Calculated properties

Formula & Symmetry & Method & Result \\
\hline
CaTi4Rh5 & No. 123 & r2SCAN & average partial charge on calcium by Bader partitioning 1.27 e; average partial charge on titanium by Bader partitioning 1.48 e; average partial charge on rhodium by Bader partitioning -1.44 e \\
Y2IrZnC & No. 123 & r2SCAN & average partial charge on yttrium by Bader partitioning 1.71 e; average partial charge on iridium by Bader partitioning -0.95 e; average partial charge on zinc by Bader partitioning -1.03 e; average partial charge on carbon by Bader partitioning -1.44 e \\
Sn3SeS2 & No. 15 & r2SCAN+rVV10 & average partial charge on tin by Bader partitioning 1.00 e; average partial charge on selenium by Bader partitioning -0.92 e; average partial charge on sulfur by Bader partitioning -1.05 e \\
Ca6In2NF & No. 225 & r2SCAN & average partial charge on calcium by Bader partitioning 1.32 e; average partial charge on indium by Bader partitioning -2.46 e; average partial charge on nitrogen by Bader partitioning -2.05 e; average partial charge on fluorine by Bader partitioning -0.95 e \\
Sr2GaAsSe5 & Cmc21 & r2SCAN+rVV10 & average partial charge on strontium by Bader partitioning 1.52 e; average partial charge on gallium by Bader partitioning 1.05 e; average partial charge on arsenic by Bader partitioning 0.67 e; average partial charge on selenium by Bader partitioning -0.95 e \\
Ba4CuInS6 & No. 14 & r2SCAN+rVV10 & average partial charge on barium by Bader partitioning 1.47 e; average partial charge on copper by Bader partitioning 0.40 e; average partial charge on indium by Bader partitioning 1.23 e; average partial charge on sulfur by Bader partitioning -1.25 e \\
Ti6AgBi & No. 38 & r2SCAN & average partial charge on titanium by Bader partitioning 0.57 e; average partial charge on silver by Bader partitioning -1.81 e; average partial charge on bismuth by Bader partitioning -1.62 e \\
Sc3Ga3Al2 & No. 63 & r2SCAN & average partial charge on scandium by Bader partitioning 1.44 e; average partial charge on gallium by Bader partitioning -1.89 e; average partial charge on aluminum by Bader partitioning 0.68 e \\